Computed values

We ran HSE06 on Fr<sub>2</sub>CuAgO<sub>4</sub> (space group Amm2) and found that its average volume per atom is 24.5 Å3/atom.

We ran LDA on hafnium titanate (space group I4<sub>1</sub>/amd) and found that its average volume per atom is 11.6 Å3/atom.